First-principles data

Calculations on Sb substituting for Sn (site 3 of 3) in ScMn6Sn6 (P6/mmm) (1 in 18) with PBEsol (remark: doubtful) yield a net spin magnetisation per cell of 37.08 Bohr magnetons.
Calculations on Zn-site Cr in stannite Cu$_{2}$ZnSiTe$_{4}$ (I$\bar{4}$2m) (substitution level 1/4) with PBEsol yield a net spin magnetisation per cell of 4 Bohr magnetons and a largest atomic spin magnetic moment of 3.629 Bohr magnetons.
With rMS-RPBEl, we obtain for As-site Si in Al$_{4}$P$_{3}$As (P3m1) (substitution level 1/4) (remark: doubtful: the moment doesn't fit the electron count, so bands are partly filled on this k-mesh) a net spin magnetisation per cell of 0.565 Bohr magnetons and a largest atomic spin magnetic moment of 0.094 Bohr magnetons.
Calculations on a neutral vanadium-site vacancy in perovskite ScVO$_{3}$ (40-atom supercell) with PBEsol yield a net spin magnetisation per cell of 11 Bohr magnetons and a largest atomic spin magnetic moment of 1.378 Bohr magnetons.
With PBEsol, we obtain for a neutral O vacancy in HgMnO3 (R-3) (40-atom cell) a net spin magnetisation per cell of 0.000 Bohr magnetons and a largest atomic spin magnetic moment of 2.429 Bohr magnetons.
With r²SCAN, we obtain for S-site As in HgZnC$_{4}$N$_{4}$S$_{4}$ (P1) (substitution level 1/8) a net spin magnetisation per cell of 1 Bohr magnetons and a largest atomic spin magnetic moment of 0.230 Bohr magnetons.
Calculations on a neutral As vacancy (site 1 of 4) in Ga6AlP3As4 (Cm) (42-atom cell) with DD-PBE0 (remark: doubtful) yield a net spin magnetisation per cell of 1 Bohr magnetons.
With GAM, we obtain for Bi-site Ru in bismuth oxyselenide (Bi$_{2}$O$_{2}$Se) (I4/mmm) (Ru doping level: 6.25%) a net spin magnetisation per cell of 4.995 Bohr magnetons and a largest atomic spin magnetic moment of 3.440 Bohr magnetons.
With HSE06, we obtain for Pb substituting for Ga in MnGaGe (P4/nmm) (1 in 8) (remark: doubtful) a net spin magnetisation per cell of 31.13 Bohr magnetons.
Calculations on a neutral Mg antisite on the Na site in KNaMg$_{2}$Bi$_{2}$ (P4mm) (24-atom supercell) with AM05 (remark: doubtful) yield a net spin magnetisation per cell of 0.070 Bohr magnetons and a largest atomic spin magnetic moment of 0.007 Bohr magnetons.
With r²SCAN, we obtain for Zn substituting for In in a sheet of InGaTe2 (1 in 9) (remark: doubtful: the moment doesn't fit the electron count, so bands are partly filled on this k-mesh) a net spin magnetisation per cell of 0.515 Bohr magnetons and a largest atomic spin magnetic moment of 0.050 Bohr magnetons.
With r²SCAN, we obtain for a neutral Ni-site vacancy in NiCu$_{2}$ (P$\bar{3}$m1) (27-atom supercell) (remark: doubtful) a net spin magnetisation per cell of 4.058 Bohr magnetons.
With r²SCAN+D3(BJ)-ATM, we obtain for Bi substituting for Te (site 1 of 2) in Li2In2STe3 (C2) (1 in 12) a net spin magnetisation per cell of 1 Bohr magnetons and a largest atomic spin magnetic moment of 0.390 Bohr magnetons.
With TASK, we obtain for Sr-site Ag in strontium stannate (SrSnO$_{3}$) (R$\bar{3}$c) (Ag doping level: 25%) a net spin magnetisation per cell of 1 Bohr magnetons.
Calculations on Sb substituting for S in WMoSSe3 (Pmm2) (1 in 8) with rVV10 (remark: doubtful) yield a net spin magnetisation per cell of 0.224 Bohr magnetons and a largest atomic spin magnetic moment of 0.038 Bohr magnetons.
With PBEsol, we obtain for Ba-site Lu (site 3 of 3) in Ba$_{4}$Ta$_{2}$O$_{9}$ (P6$_{3}$/m) (substitution level 1/8) a net spin magnetisation per cell of 1 Bohr magnetons and a largest atomic spin magnetic moment of 0.203 Bohr magnetons.